{"compound": "Ti2Se", "space_group": "P63/mmc", "method": "r2SCAN", "remark": "without LO-TO splitting", "highest optical phonon frequency at Γ [cm⁻¹]": 334}
{"compound": "BiSeO", "space_group": "I4/mmm", "method": "MACE-MPA-0 (machine-learned potential)", "remark": "without LO-TO splitting", "highest optical phonon frequency at Γ [cm⁻¹]": 372}
{"compound": "IrRhZnAl", "space_group": "F-43m", "system": "-0.8% biaxial strain in the (110) plane", "method": "SevenNet-l3i5 (machine-learned potential)", "remark": "without LO-TO splitting", "highest optical phonon frequency at Γ [cm⁻¹]": 280}
{"compound": "Sc3Sb2S", "space_group": "Immm", "system": "on the lattice of Sc3As2S", "method": "PBEsol", "remark": "without LO-TO splitting", "highest optical phonon frequency at Γ [cm⁻¹]": 375}
{"compound": "D022 VPt3", "space_group": "I4/mmm", "system": "-0.75% uniaxial strain along [110]", "method": "r2SCAN", "remark": "without LO-TO splitting", "highest optical phonon frequency at Γ [cm⁻¹]": 194}
{"compound": "HfNb2Mo", "space_group": "P4/mmm", "system": "+4.5% shear strain between [001] and [100]", "method": "r2SCAN", "remark": "without LO-TO splitting", "highest optical phonon frequency at Γ [cm⁻¹]": 225}
{"compound": "CaMgRh2C2", "space_group": "Fmmm", "system": "on the lattice of CaMgRh2N2", "method": "r2SCAN", "remark": "without LO-TO splitting", "highest optical phonon frequency at Γ [cm⁻¹]": 980}
{"compound": "ordered GaTe0.5S0.5", "space_group": "P63mc", "system": "at 2 GPa", "method": "LDA", "remark": "without LO-TO splitting", "highest optical phonon frequency at Γ [cm⁻¹]": 330}
{"compound": "CaAsPN4", "space_group": "Cc", "method": "r2SCAN", "remark": "without LO-TO splitting", "highest optical phonon frequency at Γ [cm⁻¹]": 1058}
{"compound": "SrGa2S4", "space_group": "I422", "method": "r2SCAN", "remark": "without LO-TO splitting", "highest optical phonon frequency at Γ [cm⁻¹]": 402}
{"compound": "Ag2CdThTe4", "space_group": "P2/m", "method": "PET-MAD-S 1.6 (machine-learned potential)", "remark": "without LO-TO splitting", "highest optical phonon frequency at Γ [cm⁻¹]": 146}
{"compound": "InCu", "space_group": "P63/mmc", "method": "r2SCAN", "remark": "without LO-TO splitting", "highest optical phonon frequency at Γ [cm⁻¹]": 245}
{"compound": "BeZn3S4", "space_group": "I-42m", "method": "r2SCAN", "remark": "without LO-TO splitting", "highest optical phonon frequency at Γ [cm⁻¹]": 515}
{"compound": "CsZnTlH4", "space_group": "I4mm", "method": "PBEsol", "remark": "without LO-TO splitting", "highest optical phonon frequency at Γ [cm⁻¹]": 1437}
{"compound": "CsBrF2", "space_group": "Pnnm", "system": "at 2 GPa", "method": "r2SCAN", "remark": "without LO-TO splitting", "highest optical phonon frequency at Γ [cm⁻¹]": 450}
{"compound": "NbTiGeSi3", "space_group": "C2", "method": "PBEsol", "remark": "without LO-TO splitting", "highest optical phonon frequency at Γ [cm⁻¹]": 402}
{"compound": "Ba2ScRuO6", "space_group": "Fm-3m", "method": "PBEsol", "remark": "not the ground state; without LO-TO splitting", "highest optical phonon frequency at Γ [cm⁻¹]": 754}
{"compound": "SrCdOTe", "space_group": "P63mc", "method": "HISS", "remark": "without LO-TO splitting", "highest optical phonon frequency at Γ [cm⁻¹]": 539}
{"compound": "LiMgAgTe2", "space_group": "I-4m2", "method": "PBEsol", "remark": "without LO-TO splitting", "highest optical phonon frequency at Γ [cm⁻¹]": 265}
{"compound": "SrMgC2O6", "space_group": "R-3", "system": "-1% biaxial strain in the (0001) plane", "method": "PBEsol", "remark": "without LO-TO splitting", "highest optical phonon frequency at Γ [cm⁻¹]": 1443}
{"compound": "PdAl4Si", "space_group": "I41/amd", "method": "PBEsol", "remark": "without LO-TO splitting", "highest optical phonon frequency at Γ [cm⁻¹]": 362}
{"compound": "KTiO3", "space_group": "C2/m", "system": "on the lattice of KHfO3", "method": "HSE06", "remark": "without LO-TO splitting", "highest optical phonon frequency at Γ [cm⁻¹]": 900}
{"compound": "GePb2Si2C4Sn", "space_group": "P1", "method": "PBEsol", "remark": "without LO-TO splitting", "highest optical phonon frequency at Γ [cm⁻¹]": 732}
{"compound": "TaPt2SSe5", "space_group": "P3m1", "system": "-1.6% biaxial strain in the (0001) plane", "method": "r²SCAN+D3(BJ)", "remark": "without LO-TO splitting", "highest optical phonon frequency at Γ [cm⁻¹]": 332}
{"compound": "Sn2SiS2Se4", "space_group": "P3m1", "method": "rVV10", "remark": "without LO-TO splitting", "highest optical phonon frequency at Γ [cm⁻¹]": 415}
{"compound": "Hf2Ti2O", "space_group": "P4/mmm", "system": "on the lattice of Hf2Zr2O", "method": "HSE06", "remark": "without LO-TO splitting", "highest optical phonon frequency at Γ [cm⁻¹]": 400}
{"compound": "CaMn2P2", "space_group": "P-3m1", "system": "+1.5% uniaxial strain along [0001], other dimensions held", "method": "HSE06", "remark": "doubtful; without LO-TO splitting", "highest optical phonon frequency at Γ [cm⁻¹]": 271}
{"compound": "Na2MoBr6", "space_group": "R-3", "method": "rVV10", "remark": "without LO-TO splitting", "highest optical phonon frequency at Γ [cm⁻¹]": 220}
{"compound": "Ga3AlN3P", "space_group": "P3m1", "method": "PBEsol", "remark": "without LO-TO splitting", "highest optical phonon frequency at Γ [cm⁻¹]": 709}
{"compound": "NaAg4Br5", "space_group": "I4/mmm", "method": "r2SCAN", "remark": "without LO-TO splitting", "highest optical phonon frequency at Γ [cm⁻¹]": 168}
{"compound": "RhAlBr6", "space_group": "C2", "method": "PET-OMat-S+D3(BJ) (machine-learned potential)", "remark": "without LO-TO splitting", "highest optical phonon frequency at Γ [cm⁻¹]": 305}
{"compound": "Sc2SiTe", "space_group": "R-3m", "system": "-1% biaxial strain in the (10-10) plane", "method": "PBEsol", "remark": "without LO-TO splitting", "highest optical phonon frequency at Γ [cm⁻¹]": 326}